compound & space group & case & measured & theory & result \\
\hline
BaTiF6 & - & (11-20)-oriented slab, thickness: approx. 7 Å & - & DFT (PBEsol) & length of lattice vector a 4.889 Å; b-axis length 6.409 Å; average nearest-neighbor distance 1.969 Å; vertical height h between the lowest and highest atoms 6.377 Å \\
Sr2Zn2Sb2O & P63/mmc, #194 & In_{Zn} defect, 1 of 12 replaced & - & r2SCAN meta-GGA & length of lattice vector a 4.494 Å; cell length c 19.61 Å; average distance from the impurity site to its closest neighbour 2.180 Å; relative change in volume per atom 1.271 % \\
InGa3Te2Se2 & R3m & Fe substituting for Ga (next to 1 Ga and 3 Se), 1 in 12 & - & r2SCAN+D3(BJ) & length of lattice vector a 3.990 Å; cell length c 49.58 Å; ⟨dNN⟩ (dopant site, 4-fold coordination) 2.469 Å; relative change in volume per atom -0.278 % \\
MgCd2Sn3O6 & P1, #1 & N_{O} defect (next to 2 Cd and 2 Sn), 1 of 12 replaced & - & r2SCAN+D3(BJ) & length of lattice vector a 5.505 Å; b-axis length 5.457 Å; cell length c 7.921 Å; ⟨dNN⟩ (dopant site, 4-fold coordination) 2.175 Å; relative change in volume per atom 0.018 % \\
Ta3MoS6Se2 & Imm2, #44 & Bi_{Ta} defect (next to 4 S and 2 Se), 1 of 6 replaced & - & r2SCAN+D3(BJ) & length of lattice vector a 3.392 Å; b-axis length 24.51 Å; cell length c 5.890 Å; ⟨dNN⟩ (dopant site, 6-fold coordination) 2.697 Å; relative change in volume per atom 4.461 % \\
HfV2WO10 & P4 & - & - & r2SCAN meta-GGA & length of lattice vector a 6.848 Å; cell length c 4.012 Å \\
WO3 & P4/nmm, #129 & - & a = 5.25, c = 3.915 Å (α (tetragonal), phase stable 720 to 900 C) & r2SCAN meta-GGA & length of lattice vector a 5.301 Å; cell length c 3.968 Å \\
Ga5AlNP5 & Pm & Cd substituting for Ga (site 4 of 5), 1 in 10 & - & r2SCAN meta-GGA & length of lattice vector a 5.320 Å; b-axis length 3.716 Å; cell length c 11.47 Å; ⟨dNN⟩ (dopant site, 4-fold coordination) 2.516 Å; relative change in volume per atom 1.493 % \\
hexagonal Li3Sb & - & Hg_{Li} defect (9-fold site), 16.7% Hg substitution & - & r2SCAN meta-GGA & length of lattice vector a 4.680 Å; cell length c 8.512 Å; ⟨dNN⟩ (dopant site, 9-fold coordination) 2.935 Å \\
Cd2Zn5S7 & Cm & - & - & r2SCAN meta-GGA & length of lattice vector a 12.96 Å; b-axis length 3.888 Å; cell length c 11.76 Å \\
Hf3Ti2VN6 & P3m1, #156 & Ru_{V} defect, 1 of 4 replaced & - & DFT (PBEsol) & length of lattice vector a 3.092 Å; cell length c 14.92 Å; ⟨dNN⟩ (dopant site, 6-fold coordination) 2.131 Å; relative change in volume per atom 0.689 % \\
ordered In0.1Al0.9Sb & P1, #1 & Mg_{Al} defect (site 9 of 9), 1 of 18 replaced & - & r2SCAN meta-GGA & length of lattice vector a 4.388 Å; b-axis length 7.653 Å; cell length c 18.16 Å; ⟨dNN⟩ (dopant site, 4-fold coordination) 2.754 Å; relative change in volume per atom 0.685 % \\
TiGaF6 & R-3, #148 & - & - & r2SCAN meta-GGA & length of lattice vector a 5.057 Å; cell length c 13.47 Å \\
La2Au3AgSi4 & P-4m2, #115 & - & - & r2SCAN meta-GGA & length of lattice vector a 4.391 Å; cell length c 10.27 Å \\
Ca2Pt3PdZn4 & P-4m2, #115 & Cd_{Zn} defect (site 2 of 3), 1 of 16 replaced & - & r2SCAN meta-GGA & length of lattice vector a 4.173 Å; cell length c 10.67 Å; ⟨dNN⟩ (dopant site, 4-fold coordination) 2.683 Å; relative change in volume per atom 0.907 % \\
Hf3Zr2C3N2 & Cm, #8 & B_{C} defect (site 3 of 3), 1 of 9 replaced & - & r2SCAN meta-GGA & length of lattice vector a 5.674 Å; b-axis length 3.277 Å; cell length c 13.54 Å; ⟨dNN⟩ (dopant site, 6-fold coordination) 2.337 Å; relative change in volume per atom 0.778 % \\